{"formula": "AlN(0001) with three NH2 and one NH3 per four surface Al atoms", "case": "reaction Ru(acac)2(CO)2 → Ru(acac)2(CO)* + CO (Ru(acac)2(CO)2 = bis(acetylacetonato)dicarbonylruthenium), 1.00 nm² periodic slab model", "xc": "r2SCAN+rVV10", "remark": "the polar slab has an unscreened field", "Ru–N separation at the saddle point for the bond that forms [angstrom]": 3.71, "dTS(Ru–C) of the bond cleaved in the reaction [angstrom]": 3.04, "lower bound for the imaginary normal-mode frequency of the first-order saddle point [cm-1]": 63}
{"formula": "clean (0001) surface of ruthenium", "case": "reaction Ru(EtCp)(NC4H4) → Ru(EtCp)* + NC4H4* (Ru(EtCp)(NC4H4) = (ethylcyclopentadienyl)(pyrrolyl)ruthenium), 1.01 nm² periodic slab model", "xc": "r2SCAN+rVV10", "remark": "crowded by its periodic images", "dTS(Ru–N) of the bond cleaved in the reaction [angstrom]": 2.68, "smallest of the 4 scissile ruthenium–carbon bond distances at the transition state [angstrom]": 3.70, "longest of the 4 scissile Ru–C bond lengths in the TS geometry [angstrom]": 4.96, "lower bound for the imaginary normal-mode frequency of the first-order saddle point [cm-1]": 68}
{"formula": "a-Si3N4 with 4.3 F/nm² and 4.3 NH/nm²", "case": "reaction RuO4 → RuO4* (with its Ru=O added across a bond of the surface's Si, which opens), 1.16 nm² periodic slab model", "xc": "r2SCAN+rVV10", "remark": "one patch of a glass that a learned potential made; the slab has a lower form", "Ru–N separation at the saddle point for the bond that forms [angstrom]": 2.24, "O–Si separation at the saddle point for the bond that forms [angstrom]": 1.88, "dTS(N–Si) of the bond cleaved in the reaction [angstrom]": 1.89, "lower bound for the imaginary normal-mode frequency of the first-order saddle point [cm-1]": 37}